crystal & symmetry & method & aggregate shear-wave velocity V_S [km s⁻¹] & Debye temperature from elastic wave velocities [K] \\
\hline
Cs₃RbAuBr₃ & Amm2 & PET-OMat-S (machine-learned potential) & 1.144 & 103.7 \\
Rb₂ICl & Amm2 & HSEsol & 1.347 & 129.1 \\
Ta₃VPt₄Al₄ & P-43m & PBEsol & 2.623 & 334.9 \\
Rb₂AuLiSe₂ & C2/m & PBEsol & 1.269 & 130.2 \\
Nb₂PdPt₅ & C222 & PET-MAD-S 1.6 (machine-learned potential) & 2.406 & 320.1 \\
Rb₄SnGe₃Sb₂Bi₂ & Cm & r2SCAN & 1.725 & 171.9 \\
Sr2CaSnTe4 & P2/m & PBEsol & 2.089 & 213.8 \\
Li₂InAlSe₂S₂ & C2 & MACE-MPA-0 (machine-learned potential) & 2.357 & 273.1 \\
Mo3WN8 & P-6m2 & HSE06 & 5.285 & 830.0 \\
Sr₂ThAg₂S₅ & C2/m & PBEsol & 2.064 & 240.4 \\
Al₄NP₃ & R3m & HSE06 & 4.378 & 557.6 \\
Li3Sc3Ag3AlGa2 & Imm2 & MACE-MPA-0 (machine-learned potential) & 2.418 & 313.5 \\